| formula | symmetry | case | method | remark | result |
|---|---|---|---|---|---|
| amorphous 2:3:1 indium-gallium-zinc oxide | - | O atom (of a hydroxyl; neighbours Ga at 1.85 Å (which has 4 O), In at 2.21 Å (6 O); H at 1.000 Å; 1.0 Å from the defect) at interstitial H (charge +1; as a hydroxyl; nearest metals Ga at 2.4 Å, In at 2.6 Å, In at 2.9 Å, Zn at 3.0 Å and Ga at 3.1 Å) | LAK with a full core hole on r2SCAN geometries | such values missed their lab check; a learned potential made the glass; includes a lasting rearrangement of the glass | O K-edge NEXAFS onset shift referenced to the same atom without the defect 2.43 eV; O K-edge XAS centroid shift vs. the same atom in the defect-free structure 1.65 eV |
| gaseous BCl2(NH3) | - | name: amminedichloroboron | binary-encounter-Bethe (BEB) theory on Hartree-Fock orbitals with an ωB97M-V threshold | this method missed its lab check | maximum total electron-impact ionization cross section 11.8 Å² |
| NbSi2 | P6_222 | copper-on-silicon substitution (CuSi) | DFT (r2SCAN) | not checked against measurements | dissolution energy of Cu with elemental bulk Cu and Si as reference states 1.16 eV |
| monoclinic (P21/c) Hf0.5Zr0.5O2 with Sc on 9.38% of the cation sites and V on 9.38% of the cation sites | - | stress-free, one quasi-random Hf13Zr13Sc3V3O64 cell | DFT (r2SCAN) | not checked against measurements | relative energy with respect to the ferroelectric Pca2_1 phase -41.5 meV per formula unit |
| a-In-Ga-O (cation ratio In:Ga = 3:1) | - | In atom (with a share of the trapped electrons; neighbours O at 2.12, 2.18, 2.19, 2.22 and 2.29 Å; nearest metal In at 3.07 Å; 2.4 Å from the defect) at an O vacancy (charge 0; the missing O was bonded to 4 In; nearest metals In at 1.7 Å, In at 2.2 Å, In at 2.4 Å, In at 2.8 Å and In at 3.3 Å) | HSE06 on r2SCAN geometries | such values missed their lab check, which had only other elements; a learned potential made the glass; it may ionize in a larger cell | ¹¹⁵In C_Q 102 MHz; asymmetry ηQ of the quadrupole coupling tensor 0.43 |
| MgO | - | nickel-on-magnesium substitution (NiMg), neutral, 2 unpaired electrons | HSE06 (partly with r2SCAN force constants) + T-matrix | not checked against measurements; leaves out scattering by the defect's spin or reorientation | ν_res, lowest resonant scattering frequency of phonons, sharp or broad, from phase shifts 6.7 THz |
| SiCl4(ads) → SiCl3(ads) + Cl(ads) over Si-precovered (14.4 per nm²) Ru/Si-terminated RuSi(110) of the CsCl type | - | 0.97 nm² cell | harmonic transition-state theory on rev-vdW-DF2 | this method missed its lab check on clean surfaces' barriers; the surface itself rearranges; DFT didn't follow the whole path | log10 of the backward rate constant in site⁻¹ s⁻¹ at 300 °C and unit coverages -1.3 |
| La/K co-doped perovskite BaTiO3 (1 La_Ba + 1 K_Ba per 8 f.u.) | - | lowest arrangement found, stress-free, space group Cm | r2SCAN+rVV10 | not checked against measurements | O character of the VBM 0.99; Ti-projected weight of the conduction band edge 0.90; O-projected weight of the conduction band edge 0.08 |
| NiAl | Pm-3m | bound He–vacancy pair, with the vacancy on the Al site,, He next to 7 Al and 7 Ni, one Ni atom moved from its own site to a site of Al, including the vacancy's formation, He taken from He gas, removed Al referred to the pure element | DFT (r2SCAN) | not checked against measurements | solution energy without ZPE correction 4.27 eV; ZPE-corrected solution energy 4.36 eV |
| amorphous In-Ga-Zn oxide (In:Ga:Zn = 3:2:1) | - | O atom (bonded to 3 In and 1 Ga; 3.96 Å from the defect) at an O vacancy (charge 0; the missing O was bonded to 3 In; nearest metals In at 1.9 Å, In at 1.9 Å, In at 2.5 Å, In at 3.0 Å and Ga at 3.4 Å) | DFT (r2SCAN) | such values missed their lab check; a learned potential made the glass | nuclear quadrupole coupling constant C_Q of ¹⁷O 3.29 MHz; asymmetry ηQ of the quadrupole coupling tensor 0.32 |
| cubic Y2O3 | Ia-3 | nitrogen–silicon defect pair (NO–SiY), charge +3, spin 1/2, on the Y site with 6 O at a mean 2.28 Å, about C1 symmetry, nucleus: Y with 6 O at 2.18 to 2.47 Å, 3.37 Å from the atom with the most spin | r2SCAN on HSE06 geometries | - | spin-up minus spin-down electron count in the atom's Voronoi cell 0.007 electrons |
| W2C | P-31m | O migration by the interstitial mechanism, in the fastest direction, within the (001) plane, under 1 bar each of H2O and H2, as if the solution stayed dilute and no compound formed | r2SCAN + harmonic transition-state theory | not checked against measurements | log10 P (permeability in atoms/m/s, T = 100 °C) -19.0; log10 P (permeability in atoms/m/s, T = 400 °C) -1.7; log10 P (permeability in atoms/m/s, T = 800 °C) 6.4 |
| the reaction Ir(acac)3* → Ir(acac)2* + acac* on Ir(111) precovered with 15.5 Zn per nm² | - | 1.61 nm² cell, acac: acetylacetonate | r2SCAN+rVV10//rev-vdW-DF2 | the same calculation in rev-vdW-DF2 missed its lab check on clean surfaces' barriers | activation barrier relative to the adsorbed reactant 1.78 eV; ETS − E(gas-phase reactant) 1.14 eV |
| bare (0001)-oriented titanium surface | - | ordered monolayer of the phosphonic acid C10H6F17O3P (R-PO(OH)2 → RPO3H* + ½ H2, R = 1H,1H,2H,2H-perfluorodecyl), 3.37 molecules per nm², 1 per cell | rev-vdW-DF2 | r2SCAN+rVV10's magnetism here may be an artefact; a packing with broken molecules is lower, so the layer may not last; without spin, though the layer may be magnetic | total number of gauche linkages in the tails 0 per cell; average number of bonds formed with the substrate 6 per molecule; average O(molecule)–Ti(surface) bond distance 2.30 angstrom |
| Cl-covered monoclinic HfO2(-111), 9.2 Cl atoms/nm² | - | ligand transfer Cl* + HBr → Br* + HCl, which hands Br to a top Hf atom (originally bonded to 4 O and 3 Cl), 1.31 nm² cell | rev-vdW-DF2//r2SCAN+rVV10 | not checked against measurements; includes the strain of a crowded layer | ΔE_ads before reaction (negative if bound) -0.21 eV |
| α-quartz SiO2 | - | gallium–sodium defect pair (Ga_Si–Na_i), charge 0 | DFT (r2SCAN) | such values missed their lab check | initial-state chemical shift of the oxygen 1s binding energy for one atom 1.4 Å from the centre of the defect, referenced to the perfect lattice -0.71 eV; initial-state chemical shift of the oxygen 1s binding energy for one atom 1.5 Å from the centre of the defect, referenced to the perfect lattice -0.62 eV; initial-state chemical shift of the silicon 2p binding energy for one atom 2.7 Å from the centre of the defect, referenced to the perfect lattice -0.31 eV; initial-state chemical shift of the oxygen 1s binding energy for one atom 2.7 Å from the centre of the defect, referenced to the perfect lattice -0.97 eV; initial-state chemical shift of the silicon 2p binding energy for one atom 2.8 Å from the centre of the defect, referenced to the perfect lattice -0.29 eV; initial-state chemical shift of the oxygen 1s binding energy for one atom 2.9 Å from the centre of the defect, referenced to the perfect lattice -0.92 eV |